DFT results

HSE run on Ba4LaO5 (space group I4), (100) surface, 4.3 Å film finished: theoretical electronic band gap = 0.00 eV
N12-SX run on RbKS (space group Pnma), (010) facet, slab thickness = 9.9 Å finished: theoretical electronic band gap = 2.41 eV
HSE run on TaNb2C2 (space group R-3m), (11-20) facet, slab thickness = 6.3 Å finished: theoretical electronic band gap = 0.00 eV
HSEsol+SOC run on NaTl2AlF6 (space group Fm-3m), (110) facet, slab thickness = 11.7 Å finished: theoretical electronic band gap = 4.98 eV
HSE run on ScAuZnAl (space group F-43m), (110) facet, slab thickness = 4.5 Å finished: theoretical electronic band gap = 0.00 eV
HISS run on NaGaSi (space group P63/mmc) finished: theoretical electronic band gap = 0.75 eV
r2SCAN+D3(BJ)-ATM run on Cu2O (copper(I) oxide) (space group P43212), (101) facet, slab thickness = 7.0 Å (remark: doubtful: the cells may differ in a second way, such as a distortion that only some of them made, so their differences needn't come from the stated change) finished: theoretical electronic band gap = 0.63 eV; vs measured: bulk Cu2O (cuprite, Pn-3m): band gap = 2.1 eV
HSE run on Pb2PdCl6 (space group P21/c), (001) facet, slab thickness = 16.1 Å finished: theoretical electronic band gap = 2.94 eV
GGA-PBEsol run on Ta7Cr6, film, in (10-11) orientation,, ≈8 Å thick, Cr → Fe substitution at the outermost Cr sites finished: theoretical electronic band gap = 0.00 eV
MS-B86bl run on Ta8Ru (space group I4/mmm) finished: theoretical electronic band gap = 0.00 eV
HSE12s run on Sn3Sb2Se6 (space group P-31m), (10-10) facet, slab thickness = 12.1 Å (remark: doubtful: the cell's symmetry or starting geometry may have kept it from a lower structure) finished: theoretical electronic band gap = 0.00 eV
vdW-DF2 run on Li2PdBr6 (space group P-31m) finished: theoretical electronic band gap = 0.71 eV
optB88-vdW run on KAuC2 (space group P4/mmm), (110) surface, 9.0 Å film finished: theoretical electronic band gap = 1.91 eV
r²SCAN run on Ba2SrGe6 (space group Immm), (100) facet, slab thickness = 9.3 Å finished: theoretical electronic band gap = 0.00 eV
r2SCAN+rVV10 run on HfZrVS6 (space group R3), freestanding sheet, thickness of 2 layers finished: theoretical electronic band gap = 0.00 eV
LAK run on ordered Hf0.5Zr0.5Se2 (space group Pc) finished: theoretical electronic band gap = 1.16 eV
TPSSh run on ordered CdSnP0.5As1.5 (space group C2) finished: theoretical electronic band gap = 0.35 eV
HSE run on AuGeTe4, film, in (100) orientation,, thickness t ≈ 10 Å (ordered-cell indices), S substitution at the outermost Te sites finished: theoretical electronic band gap = 0.00 eV
LDA run on Ca2Y2Au3 (space group R-3m), (10-11) surface, 8.5 Å film finished: theoretical electronic band gap = 0.00 eV
HSE run on SrPtGa3 (space group Cmcm), (100) facet, slab thickness = 6.3 Å finished: theoretical electronic band gap = 0.00 eV
r²SCAN run on SrNi4In2 (space group I4/mcm), (101) surface, 11.0 Å film finished: theoretical electronic band gap = 0.00 eV
HSE run on AuCu2Zn, (100) film, about 8 Å thick, with Pd for the outermost Au finished: theoretical electronic band gap = 0.00 eV
r²SCAN run on Ir8Ni (space group I4/mmm), (100) surface, 8.1 Å film finished: theoretical electronic band gap = 0.00 eV
GGA-PBEsol run on Cr6FeCoB4 (space group Amm2) finished: theoretical electronic band gap = 0.00 eV